Computed values

compound & space group & system & theory & remark & result \\
\hline
AlGaNiO4 & Imma & neutral gallium-on-nickel antisite (Ga_Ni), supercell of 28 atoms & r2SCAN-L & not the ground state; doubtful: the moment doesn't fit the electron count, so bands are partly filled on this k-mesh & net μ_spin per cell 5.292 μB; maximum atom-resolved spin moment 1.493 μB \\
lithium niobate-type magnesium titanate & - & substitutional tellurium on the magnesium site (Te_Mg), sublattice concentration 1/8 & BEEF-vdW & - & net μ_spin per cell 1.999 μB; maximum atom-resolved spin moment 0.382 μB \\
alpha-nickel molybdate & - & substitutional antimony on the nickel site (Sb_Ni) (site 2 of 2), sublattice concentration 1/4 & r2SCAN+rVV10 & - & net μ_spin per cell 5 μB; maximum atom-resolved spin moment 1.677 μB \\
15R-zinc sulphide & R3m & substitutional carbon on the sulfur site (C_S) (site 4 of 5), 20% C doping & r2SCAN+D3(BJ) & doubtful: the moment doesn't fit the electron count, so bands are partly filled on this k-mesh & net μ_spin per cell 1.719 μB; maximum atom-resolved spin moment 0.863 μB \\
germanium diselenide & I-42d & substitutional zinc on the germanium site (Zn_Ge), sublattice concentration 1/10 & r2SCAN & - & net μ_spin per cell 1.926 μB; maximum atom-resolved spin moment 0.196 μB \\
double perovskite NbCoSr2O6 & Fm-3m & substitutional tin on the cobalt site (Sn_Co), sublattice concentration 1/4 & GAM & doubtful: the cells may be in different spin or electronic states, so their differences needn't come from the stated change & net μ_spin per cell 11 μB \\
YNa2KCl6 & R3 & neutral sodium monovacancy (V_Na) (site 1 of 2), supercell of 30 atoms & v2-sregTM & - & net μ_spin per cell 1.078 μB; maximum atom-resolved spin moment 0.168 μB \\
α-lithium oxide & - & substitutional tin on the lithium site (Sn_Li), 6.25% Sn doping & SCAN+rVV10 & - & net μ_spin per cell 1 μB; maximum atom-resolved spin moment 0.328 μB \\